Simulation summary

La2CoNiO5 in P-1 was studied in MACE-MPA-0 (machine-learned potential), where its formation energy referenced to the C2/c phases of La₂Ni₂O₅ and La₂Co₂O₅ equals -4.429 meV/atom.